With OFR2, we obtain for Ag₄Bi₃SbO₄S₄ (I4mm) a harmonic average of the effective mass of holes over crystal directions of 0.479 m0.
Calculations on a neutral Cu vacancy in CuInSn2 (P4/mmm) (32-atom cell, from the pure elements) with MACE-MPA-0 (machine-learned potential) yield a ΔEf of -0.17 eV.
With SOGGA, we obtain for Li₈TeSe₃O₁₆ (P2) an ε∞ (isotropic average) of 3.602 and a polarization-averaged long-wavelength refractive index of 1.898.
With PET-MAD-S 1.6 (machine-learned potential), we obtain for neutral V_Ir (site 2 of 2) in TaWIr₆ (P4/mmm) (32 atoms per supercell, pure elements as reference) a ΔEf of 3.10 eV.